Simulation summary

[HSE06] trigonal SrGeWO6 in P312, No. 149, (11-20) face, outermost layer half a layer of O, subsurface half a layer of O and O, from the bulk band edges: ionization energy = 9.07 eV
[HSE06] monoclinic Y7ScO12 in C2/c, No. 15, (110) face, outermost layer YO3, subsurface Y2O3, from the bulk band edges: ionization energy = 5.73 eV
[r²SCAN] trigonal MgZnS2 in P3m1, No. 156, (10-12) face, outermost layer half a layer of Mg, subsurface S, from the bulk band edges: ionization energy = 6.85 eV
[r²SCAN] monoclinic KLiYF5 in P21/c, No. 14, (010) face, outermost layer F, subsurface Li, from the bulk band edges: ionization energy = 8.78 eV
[r²SCAN] orthorhombic Ca4N2S in Cmcm, No. 63, (001) face, outermost layer Ca, subsurface N, from the bulk band edges: ionization energy = 2.47 eV
[HSE06] trigonal CaZrTeO6 in P-31c, No. 163, (10-12) face, outermost layer O, subsurface O, O and O, from the bulk band edges: ionization energy = 8.50 eV
[r2SCAN+U] SrNi2F6 in P-31m, (11-20) surface, ending in 2 F over F, from the bulk band edges: ionization energy = 7.93 eV
[HSE06] monoclinic BiAlS3 in P21/c, No. 14, (001) face, outermost layer Bi, subsurface S and S, from the bulk band edges: ionization energy = 5.37 eV
[r²SCAN] rhombohedral Y6MoO12 in R-3, No. 148, (0001) face, outermost layer 3 O, subsurface 3 O and 3 Y, from the bulk band edges: ionization energy = 6.28 eV
[HSE06] triclinic BaCuP2O7 in P-1, No. 2, (010) face, outermost layer 2 O, subsurface Cu, from the bulk band edges: ionization energy = 7.92 eV
[r²SCAN] tetragonal Hg2GeSiP4 in I-4, No. 82, (001) face, outermost layer half a layer of P, subsurface HgGe, from the bulk band edges: ionization energy = 5.31 eV
[HSE06] cubic Sr2MgWO6, (100) face, outermost layer Sr2O2, subsurface MgWO4, from the bulk band edges: ionization energy = 5.58 eV
[r2SCAN+U] double perovskite Ca2CoTeO6, (010) face, outermost layer O, subsurface O, from the bulk band edges: ionization energy = 6.73 eV
[r²SCAN] SrSmCuS3 in Pnma, (100) surface, ending in S over Sm and S, from the bulk band edges (remark: 4f levels left out): ionization energy = 5.27 eV
[HSE06] orthorhombic ScVO4 in Cmcm, No. 63, (001) face, outermost layer half a layer of Sc, subsurface O, from the bulk band edges: ionization energy = 7.66 eV
[r²SCAN] ZnMoO4 in P-1, (010) surface, ending in half a plane of O over ZnMoO (out of Zn2MoO2), half a plane of O and 3 O, from the bulk band edges: ionization energy = 7.73 eV
[r²SCAN] orthorhombic ScNbCo2Bi2 in Pmn21, No. 31, (001) face, outermost layer half a layer of Co, subsurface ScBi, from the bulk band edges: ionization energy = 3.96 eV
[r2SCAN+rVV10] orthorhombic AgGaTeS in I212121, No. 24, (011) face, outermost layer S, subsurface Ga, from the bulk band edges: ionization energy = 5.67 eV
[HSE06] NaH3Se2O6 in P21/c, (011) surface, ending in H over Se, O, O and H, from the bulk band edges: ionization energy = 7.55 eV
[HSE06] Hg2CdS3 in Cmc21, (100) surface, ending in HgS over CdS, from the bulk band edges: ionization energy = 5.62 eV
[HSE06] orthorhombic Ca2SiO3(OH)2 in Pbca, No. 61, (100) face, outermost layer H, subsurface O, O (out of SiO), Si (out of SiO), Ca, O, OH and O, from the bulk band edges: ionization energy = 7.01 eV
[HSE06] monoclinic KHTeOF4 in P21, No. 4, (001) face, outermost layer F, subsurface TeF, from the bulk band edges: ionization energy = 8.34 eV
[r²SCAN] triclinic Ge3Si13 in P1, No. 1, (1-23) face, outermost layer Ge2Si6, subsurface GeSi7, from the bulk band edges: ionization energy = 5.04 eV
[HSE06] trigonal NiAs2O6 in P-31m, No. 162, (10-11) face, outermost layer O, subsurface O and As, from the bulk band edges: ionization energy = 9.18 eV
[r2SCAN+rVV10] monoclinic P2S7 in P21/c, No. 14, (100) face, outermost layer S, subsurface S, from the bulk band edges: ionization energy = 6.55 eV
[HSE06] triclinic C14H6K2O18Tb2 in P-1, No. 2, (01-1) face, outermost layer H (out of HO), subsurface half a layer of H, K, O, O (out of HO) and H, from the bulk band edges (remark: 4f levels left out): ionization energy = 6.66 eV
[r2SCAN+U] DyMn2O5 in Pbam, (010) surface, ending in Mn over O, from the bulk band edges (remark: 4f levels left out): ionization energy = 5.74 eV
[r²SCAN] orthorhombic NaGaH4 in Cmcm, No. 63, (001) face, outermost layer H, subsurface NaGaH2, from the bulk band edges: ionization energy = 6.88 eV
[r2SCAN+U] SrW2O6 in C2/m, (021) surface, ending in O over O and W, from the bulk band edges: ionization energy = 5.07 eV
[r2SCAN+U] monoclinic Na3Mn2SbO6 in C2/m, No. 12, (131) face, outermost layer O, subsurface Na3Mn2SbO4, from the bulk band edges: ionization energy = 4.00 eV
[r2SCAN+rVV10] monoclinic C2H5AgN2O5 in P21/c, No. 14, (010) face, outermost layer Ag, subsurface O, from the bulk band edges: ionization energy = 5.36 eV
[HSE06] AuAsO4 in C2/c, (11-1) surface, ending in O (out of AsO2) over AsO (out of AsO2) and O, from the bulk band edges: ionization energy = 8.93 eV